First-principles data

We ran PBEsol on HSE06 geometries on an O vacancy with added 2 H (charge 0; 0.7 Å into the amorphous Al2O3 from the interface at the Ga face (0001) of GaN; nearest its centre are H at 0.9 Å, H at 1.4 Å and Ga at 1.6 Å) in a stack of Al2O3 on GaN(0001) (remark: atoms' shifts narrowly missed their lab check; one small model of the interface; the glass has partly ordered) and found that its defect-induced N 1s BE shift in the initial-state approximation (one atom, 3.9 Å from the defect center) is -0.05 eV. We ran PBEsol on HSE06 geometries on an N vacancy (charge +1; 1.6 Å into the amorphous Si3N4 from the interface; nearest its centre are Si at 1.4 Å, Si at 1.5 Å and N at 2.4 Å) in a stack of Si3N4 on Si(001) (remark: atoms' shifts narrowly missed their lab check; one small model of the interface) and found that its defect-induced N 1s core-level binding energy shift (initial-state approximation, single atom at 2.8 Å from the defect centre, lower-valued of 2 groups there) is 0.13 eV, its initial-state N 1s BE shift due to the defect for the atom with the higher of 2 distinct values 2.8 Å from its center is 0.28 eV, its defect-induced N 1s BE shift in the initial-state approximation (one atom, 2.9 Å from the defect center) is 0.19 eV, its defect-induced N 1s core-level binding energy shift (initial-state approximation, single atom at 3.0 Å from the defect centre, lower-valued of 2 groups there) is 0.24 eV, its initial-state N 1s BE shift due to the defect for the atom with the higher of 2 distinct values 3.0 Å from its center is 0.48 eV and its defect-induced Si 2p BE shift in the initial-state approximation (one atom, 3.1 Å from the defect center) is 0.26 eV. When a Si dangling bond (backed by two N and one O) with added OH (charge 0; 4.2 Å into the amorphous Si4O5N2 from the interface; nearest its centre are O at 0.5 Å, H at 1.0 Å and Si at 1.3 Å) in a stack of Si4O5N2 on (001) silicon is calculated with PBEsol on HSE06 geometries (remark: atoms' shifts narrowly missed their lab check; one small model of the interface), the defect-induced N 1s BE shift in the initial-state approximation (one atom, 2.8 Å from the defect center) is -0.14 eV, the defect-induced Si 2p BE shift in the initial-state approximation (one atom, 2.9 Å from the defect center) is 0.03 eV, the defect-induced Si 2p core-level binding energy shift (initial-state approximation, single atom at 3.2 Å from the defect centre, lower-valued of 2 groups there) is 0.03 eV, the initial-state Si 2p BE shift due to the defect for the atom with the higher of 2 distinct values 3.2 Å from its center is 0.13 eV, the defect-induced O 1s BE shift in the initial-state approximation (one atom, 3.3 Å from the defect center) is 0.07 eV and the defect-induced N 1s BE shift in the initial-state approximation (one atom, 3.3 Å from the defect center) is -0.13 eV. We ran PBEsol on HSE06 geometries on a Ga dangling bond (backed by three N) (charge -1; 0.5 Å into the Al0.25Ga0.75N from the interface at the metal face (0001) of Al0.25Ga0.75N; nearest its centre are Ga at 0.0 Å, N at 2.0 Å and N at 2.0 Å) in a stack of Si3N4/Al0.25Ga0.75N system (polar Al0.25Ga0.75N orientations) (remark: atoms' shifts narrowly missed their lab check; one small model of the interface; the defect has rebonded away from its first site) and found that its defect-induced N 1s BE shift in the initial-state approximation (one atom, 3.3 Å from the defect center) is -0.25 eV and its defect-induced N 1s BE shift in the initial-state approximation (one atom, 3.4 Å from the defect center) is -0.90 eV.